DFT results

formula	symmetry	system	functional	remark	result
the reaction Ir(EtCp)* + O* → Ir(cyclo[C(CHCH3)CHCHCHCH])* + OH* on Ir(111)	-	-	optB88-vdW//rev-vdW-DF2	the same calculation in rev-vdW-DF2 missed its lab check	transition-state energy relative to the separately adsorbed reactants 1.23 eV
interstitial H at the C54-TiSi2(001)/Ti-terminated TiN(111) coincidence interface	-	1 solute per 1.38 nm², 7:19 surface-cell coincidence, twist 4.2°, TiN strain -3.1% and -3.6%, axes set so that a < b < c	DFT-r2SCAN	not checked against measurements; an idealized interface, with no sites tried inside the TiN; may not be fully relaxed; the host has moments that may be an artifact; the interface was relaxed in a higher electronic state	ΔE_seg for the preferred segregation site, vs an interstitial site in bulk TiSi2 (<0 = bound) -1.10 eV
interstitial Rh impurity in hydrogenated silicon carbonitride dielectric (amorphous SiCN:H, [H] = 39 at.%)	-	E_F = E_g/2 above the VBM	HSE06 on r2SCAN geometries	not checked against measurements; the glass is a bond-switching model; no lower charge was tried	thermodynamically stable charge state 0.00 e
Cu (copper)	Fm-3m	substitutional Co on the Cu site at the maximum of the generalized stacking fault energy (GSFE) curve for 1/2[1-10] slip on the (110) plane	PBEsol on r2SCAN geometries	not checked against measurements	segregation energy at the site closest to the fault plane (negative = bound) 0.130 eV; segregation energy at the lowest-energy site near the fault (negative = bound) 0.006 eV